First-principles data

| Formula | Space group | Method | Result |
|---|---|---|---|
| AgSiAs | #160 | r2SCAN meta-GGA | mass density 5.073 g/cm³; mean nearest-neighbour distance 2.385 angstrom; unit cell dimension a 3.628 angstrom; c-axis lattice parameter 18.17 angstrom; mean bond length between the As site and its 4 nearest neighbours 2.413 angstrom |
| Ag2ScSn | #123 | r2SCAN meta-GGA | mass density 7.919 g/cm³; mean nearest-neighbour distance 2.992 angstrom; unit cell dimension a 4.231 angstrom; c-axis lattice parameter 4.443 angstrom; mean bond length between the Ag site and its 12 nearest neighbours 3.043 angstrom |
| Mg4CuTl | #97 | r2SCAN meta-GGA | mass density 4.830 g/cm³; mean nearest-neighbour distance 2.832 angstrom; unit cell dimension a 6.808 angstrom; c-axis lattice parameter 5.417 angstrom; mean bond length between the Cu site and its 10 nearest neighbours 2.857 angstrom |
| CsRbSb2F8 | #5 | DFT (PBEsol) | mass density 4.144 g/cm³; mean nearest-neighbour distance 2.168 angstrom; unit cell dimension a 13.53 angstrom; unit-cell parameter b 4.776 angstrom; β (conventional cell) 103.7 °; mean bond length between the Sb site and its 4 nearest neighbours 2.033 angstrom |